DFT results

crystal, space group, system, theory, remark, result
V6FeIr, Pm-3, -, HSE06, -, heat of formation -0.24 eV atom⁻¹
Zr6Co6Li2Ni, "Immm, no. 71", -, PET-OMat-S (machine-learned potential), -, vt (polycrystal) 1.949 km/s; Debye temperature derived from elastic moduli 263.1 K
Zn2HfO4 (010) surface, "Pbam, no. 55", t_film = 9.6 Å, HSE06, -, absorptance of the freestanding film at 589 nm 0.000 %; absorptance of the freestanding film at 193 nm 5.189 %
Ti2Al, -, "(010) film, about 9 Å thick, with Cd for the outermost Al", r2SCAN, doubtful, vacuum work function 4.48 eV
TaVN, "P3m1, no. 156", "neutral N_i, 27-atom simulation cell", HSEsol, -, mean density of states in a window of roughly ±0.4 eV centred on EF 0.417 states/eV per atom
Mn12Cu11AuGa12, "P-62m, no. 189", -, HSEsol, -, mean density of states in a window of roughly ±0.4 eV centred on EF 0.323 states/eV per atom; spin polarization near EF -51.66 %; maximum local spin moment 4.021 Bohr magnetons
Ni3Sn-type UPt3 (0001) surface, -, t_film = 9.9 Å, PBEsol, -, magnetic moment 0.35 μ_B/atom
Zr2Cu2GeSiP2, "P-4m2, no. 115", -, LDA, -, mean density of states in a window of roughly ±0.4 eV centred on EF 0.172 states/eV per atom
Pt2Ni8Ga (100) surface, "C2/m, no. 12", t_film = 12.3 Å, PET-OMat-S (machine-learned potential), -, specific surface energy 2.42 J/m²
FeNi6, R-3, "(11-20) surface, 9.8 Å film", PBEsol, -, vacuum work function 4.74 eV
MgNiP (100) surface, "P4/nmm, no. 129", t_film = 5.6 Å, r2SCAN+rVV10, -, vacuum work function 4.25 eV
antifluorite lithium oxide, -, "Hg_Li, 1 of 32 replaced", HSE06, -, cell parameter a 4.665 Å; ⟨d⟩ from the doped site to its 4 NNs 2.346 Å; per-atom volume change ΔV/V0 6.594 %
Si7GeSn6, "Imm2, no. 44", "Bi_Sn (site 6 of 6), 1 of 12 replaced", HSE06, -, calculated HOMO-LUMO gap 0.000 eV
AgMnSnSe4, "Imma, no. 74", -, PBEsol+DMFT, -, highest long-lived on-site d-electron moment in the paramagnetic (PM) phase 3.239 Bohr magnetons; maximum short-time (τ = 0) d-shell moment 3.477 Bohr magnetons
Rb2Li2ZrTe4, "C2, no. 5", "neutral V_Rb, pure-element reservoirs, 36-atom supercell", PET-OMat-S (machine-learned potential), -, ΔEf 2.33 eV
CaLa6Te8, "I4/mmm, no. 139", "neutral H_i, 30-atom simulation cell", r2SCAN, doubtful, mean density of states in a window of roughly ±0.4 eV centred on EF 0.407 states/eV per atom